Calculated properties

crystal; symmetry; system; method; result
Ti2VO6; C222, orthorhombic; palladium-for-vanadium substitution, 1 in 4; PBEsol+DMFT; "largest lasting moment of a d shell in the paramagnet 0.883 μB; largest instantaneous moment of a d shell 1.567 μB"
W3MoS8; Pm; sheet, 1 layer; r2SCAN+rVV10; electron affinity 4.10 eV
ScTiO; P4/nmm; (110) surface, 8.9 Å film; LDA+U; density of states within about 0.2 eV of the Fermi level 0.754 states/eV per atom
Li3NbO4 (trilithium niobate); Pmn21, orthorhombic; -; DFT-LDA; calculated band gap 5.16 eV